Calculated properties

MACE-MPA-0 (machine-learned potential) predicts that Cd3MgS2Se2 in Cmmm (+1% uniaxial strain along [010], other dimensions held) has a strain energy per atom of 0.733 meV/atom and a σ_uniaxial (tensile > 0) of 1.062 GPa. vdW-DF2 predicts that Sn2Ge3Se5 in Immm (-1.5% biaxial strain in the (001) plane) has a strain energy per atom of 3.748 meV/atom and a mean biaxial stress (tension positive) of -1.408 GPa.